At the r2SCAN level, SrAu2F8 (space group I422) (at 300 K) shows a lattice thermal conductivity along the a axis of 1.3 W m⁻¹ K⁻¹, a phonon thermal conductivity along b of 1.3 W m⁻¹ K⁻¹ and a lattice thermal conductivity along [001] of 1.9 W m⁻¹ K⁻¹.
According to r2SCAN+rVV10, RbCdCl3 (space group Pnma) (at 300 K) has a lattice thermal conductivity (kL) of 0.90 W m⁻¹ K⁻¹, an isotopically pure lattice thermal conductivity of 0.90 W m⁻¹ K⁻¹, a phonon thermal conductivity κph in grains of size 100 nm of 0.77 W m⁻¹ K⁻¹, a thermal diffusivity due to phonons of 0.60 mm²/s, a CV per unit volume of 1.50 MJ/(m³ K) and a heat-capacity-weighted anharmonic linewidth (% of frequency) of 5.6.
According to r2SCAN, Ca5Ir3O12 (space group P-62m) (at 300 K) (remark: metallic, and in good metals electrons carry most of the heat; the lattice part leaves out scattering by electrons, so may be too high) has a lattice thermal conductivity (kL) of 11 W m⁻¹ K⁻¹, an isotopically pure lattice thermal conductivity of 12 W m⁻¹ K⁻¹, a phonon thermal conductivity κph in grains of size 100 nm of 7.8 W m⁻¹ K⁻¹, a thermal diffusivity due to phonons of 4.3 mm²/s, a CV per unit volume of 2.64 MJ/(m³ K) and a heat-capacity-weighted anharmonic linewidth (% of frequency) of 1.2.
According to r2SCAN, K2B2S7 (space group C2/c) (at 300 K) has a lattice thermal conductivity along the a axis of 1.3 W m⁻¹ K⁻¹, a phonon thermal conductivity along b of 0.73 W m⁻¹ K⁻¹ and a lattice thermal conductivity along [001] of 0.96 W m⁻¹ K⁻¹.
At the r2SCAN+U level, Ba2MnTaO6 (space group I4/mmm) (at 300 K) shows a lattice thermal conductivity (kL) of 6.8 W m⁻¹ K⁻¹, an isotopically pure lattice thermal conductivity of 6.9 W m⁻¹ K⁻¹, a phonon thermal conductivity κph in grains of size 100 nm of 4.7 W m⁻¹ K⁻¹, a thermal diffusivity due to phonons of 2.7 mm²/s, a CV per unit volume of 2.51 MJ/(m³ K) and a heat-capacity-weighted anharmonic linewidth (% of frequency) of 1.7.
At the r2SCAN level, Th2N2S (space group P-3m1) (at 300 K) shows a lattice thermal conductivity along the a axis of 20 W m⁻¹ K⁻¹, a phonon thermal conductivity along b of 20 W m⁻¹ K⁻¹ and a lattice thermal conductivity along [001] of 10 W m⁻¹ K⁻¹.
According to r2SCAN, SmZrF7 (space group P21) (at 300 K) has a lattice thermal conductivity along the a axis of 0.99 W m⁻¹ K⁻¹, a phonon thermal conductivity along b of 1.1 W m⁻¹ K⁻¹ and a lattice thermal conductivity along [001] of 0.89 W m⁻¹ K⁻¹.
According to r2SCAN+rVV10, Cu2ZnSnTe3Se (space group Cm) (at 300 K) has a lattice thermal conductivity (kL) of 7.9 W m⁻¹ K⁻¹, an isotopically pure lattice thermal conductivity of 8.0 W m⁻¹ K⁻¹, a phonon thermal conductivity κph in grains of size 100 nm of 3.7 W m⁻¹ K⁻¹, a thermal diffusivity due to phonons of 5.3 mm²/s, a CV per unit volume of 1.49 MJ/(m³ K) and a heat-capacity-weighted anharmonic linewidth (% of frequency) of 1.6.
According to r2SCAN, ordered Hf0.5Zr0.5O2 (space group P21/c) (at 300 K) has a lattice thermal conductivity along the a axis of 14 W m⁻¹ K⁻¹, a phonon thermal conductivity along b of 13 W m⁻¹ K⁻¹ and a lattice thermal conductivity along [001] of 15 W m⁻¹ K⁻¹.
According to r2SCAN, Ga2AlCrS6 (space group C2/c) (at 600 K) has a lattice thermal conductivity (kL) of 3.1 W m⁻¹ K⁻¹, an isotopically pure lattice thermal conductivity of 3.1 W m⁻¹ K⁻¹, a phonon thermal conductivity κph in grains of size 100 nm of 1.9 W m⁻¹ K⁻¹, a thermal diffusivity due to phonons of 1.4 mm²/s, a CV per unit volume of 2.12 MJ/(m³ K) and a heat-capacity-weighted anharmonic linewidth (% of frequency) of 4.9.
At the r2SCAN level, LiNdP4O12 (space group C2/c) (at 300 K) shows a lattice thermal conductivity along the a axis of 3.3 W m⁻¹ K⁻¹, a phonon thermal conductivity along b of 3.2 W m⁻¹ K⁻¹ and a lattice thermal conductivity along [001] of 3.0 W m⁻¹ K⁻¹.
At the r2SCAN level, Li3CeBi2 (space group P-3m1) (at 600 K) shows a lattice thermal conductivity along the a axis of 1.9 W m⁻¹ K⁻¹, a phonon thermal conductivity along b of 1.9 W m⁻¹ K⁻¹ and a lattice thermal conductivity along [001] of 1.6 W m⁻¹ K⁻¹.
At the r2SCAN level, Sr6CaHf(BO3)6 (space group R-3) (at 300 K) shows a lattice thermal conductivity along the a axis of 1.3 W m⁻¹ K⁻¹, a phonon thermal conductivity along b of 1.3 W m⁻¹ K⁻¹ and a lattice thermal conductivity along [001] of 1.6 W m⁻¹ K⁻¹.
At the r2SCAN level, Ti3Ni4Bi2Sb2 (space group I-42m) (at 300 K) shows a lattice thermal conductivity along the a axis of 8.3 W m⁻¹ K⁻¹, a phonon thermal conductivity along b of 8.3 W m⁻¹ K⁻¹ and a lattice thermal conductivity along [001] of 7.8 W m⁻¹ K⁻¹.
At the r2SCAN level, cristobalite-type PON (space group I212121) (at 300 K) shows a lattice thermal conductivity (kL) of 56 W m⁻¹ K⁻¹, an isotopically pure lattice thermal conductivity of 56 W m⁻¹ K⁻¹, a phonon thermal conductivity κph in grains of size 100 nm of 31 W m⁻¹ K⁻¹, a thermal diffusivity due to phonons of 31 mm²/s, a CV per unit volume of 1.83 MJ/(m³ K) and a heat-capacity-weighted anharmonic linewidth (% of frequency) of 0.64.
According to r2SCAN, GaF3 (space group Cmcm) (at 300 K) has a lattice thermal conductivity (kL) of 5.6 W m⁻¹ K⁻¹, an isotopically pure lattice thermal conductivity of 5.6 W m⁻¹ K⁻¹, a phonon thermal conductivity κph in grains of size 100 nm of 4.3 W m⁻¹ K⁻¹, a thermal diffusivity due to phonons of 2.3 mm²/s, a CV per unit volume of 2.49 MJ/(m³ K) and a heat-capacity-weighted anharmonic linewidth (% of frequency) of 2.2.
According to r2SCAN+U, WOF3 (space group P212121) (at 300 K) has a lattice thermal conductivity along the a axis of 1.9 W m⁻¹ K⁻¹, a phonon thermal conductivity along b of 2.9 W m⁻¹ K⁻¹ and a lattice thermal conductivity along [001] of 2.5 W m⁻¹ K⁻¹.
According to r2SCAN+rVV10, CdCl2-type CdBr2 (space group R-3m) (at 300 K) has a lattice thermal conductivity (kL) of 1.9 W m⁻¹ K⁻¹, an isotopically pure lattice thermal conductivity of 1.9 W m⁻¹ K⁻¹, a phonon thermal conductivity κph in grains of size 100 nm of 1.5 W m⁻¹ K⁻¹, a thermal diffusivity due to phonons of 1.4 mm²/s, a CV per unit volume of 1.41 MJ/(m³ K) and a heat-capacity-weighted anharmonic linewidth (% of frequency) of 4.3.
According to r2SCAN+rVV10, BaMgBiF (space group P4/nmm) (at 300 K) has a lattice thermal conductivity along the a axis of 4.1 W m⁻¹ K⁻¹, a phonon thermal conductivity along b of 4.1 W m⁻¹ K⁻¹ and a lattice thermal conductivity along [001] of 2.9 W m⁻¹ K⁻¹.
According to r2SCAN, Ga(SO4)F (space group C2/c) (at 300 K) has a lattice thermal conductivity along the a axis of 6.7 W m⁻¹ K⁻¹, a phonon thermal conductivity along b of 2.7 W m⁻¹ K⁻¹ and a lattice thermal conductivity along [001] of 5.5 W m⁻¹ K⁻¹.
According to r2SCAN+U, CoGeTeO6 (space group P-31c) (at 300 K) has a lattice thermal conductivity (kL) of 13 W m⁻¹ K⁻¹, an isotopically pure lattice thermal conductivity of 13 W m⁻¹ K⁻¹, a phonon thermal conductivity κph in grains of size 100 nm of 7.8 W m⁻¹ K⁻¹, a thermal diffusivity due to phonons of 4.7 mm²/s, a CV per unit volume of 2.74 MJ/(m³ K) and a heat-capacity-weighted anharmonic linewidth (% of frequency) of 1.1.
According to r2SCAN+rVV10, BaIBr (space group Pnma) (at 300 K) has a lattice thermal conductivity along the a axis of 1.1 W m⁻¹ K⁻¹, a phonon thermal conductivity along b of 1.1 W m⁻¹ K⁻¹ and a lattice thermal conductivity along [001] of 1.2 W m⁻¹ K⁻¹.
At the r2SCAN level, HfZr2Ni4Bi2Sb2 (space group I-42m) (at 300 K) shows a lattice thermal conductivity along the a axis of 6.3 W m⁻¹ K⁻¹, a phonon thermal conductivity along b of 6.3 W m⁻¹ K⁻¹ and a lattice thermal conductivity along [001] of 5.5 W m⁻¹ K⁻¹.
At the r2SCAN level, IrSb2 (space group P21/c) (at 300 K) shows a lattice thermal conductivity along the a axis of 18 W m⁻¹ K⁻¹, a phonon thermal conductivity along b of 19 W m⁻¹ K⁻¹ and a lattice thermal conductivity along [001] of 20 W m⁻¹ K⁻¹.